* Mo (space group Im-3m), Ru-S pair (Ru on Mo's site and S on Mo's site), 108-site supercell, 3.00 Å apart, on lattice sites 2.73 Å apart, sharing no host neighbours: RPBE on rescaled r²SCAN geometries (remark: the same calculation in r2SCAN missed its lab check on indium's pairs in Cu and Ag) binding energy Eb (positive values indicate an attractive interaction) 0.323 eV
* Cu (space group Fm-3m, cubic), substitutional Zr-S pair (both on Cu sites), 108-site supercell, 2.56 Å apart, on lattice sites 2.53 Å apart, sharing no host neighbours: r2SCAN meta-GGA (remark: this method missed its lab check on indium's pairs in Cu and Ag) binding energy Eb (positive values indicate an attractive interaction) 0.501 eV
* Ru (space group P63/mmc, hexagonal), Ni_Ru + O_i defect complex, 96-site supercell, 2.83 Å apart, sharing 3 host neighbours, O beside 4 Ru: PBEsol on rescaled r²SCAN geometries (remark: not checked against measurements; may not be converged with the k-mesh) binding energy Eb (positive values indicate an attractive interaction) -0.004 eV
* NiSi (space group Pnma, orthorhombic), H-O pair, with H interstitial and O substituting off-center for Ni,, MnP type structure, 96-site supercell, 2.02 Å apart, sharing no host neighbours, H beside 1 Ni and 2 Si, O beside 3 Si: PBEsol on rescaled r²SCAN geometries (remark: not checked against measurements; may include binding to the vacancy beside O) binding energy Eb (positive values indicate an attractive interaction) 0.369 eV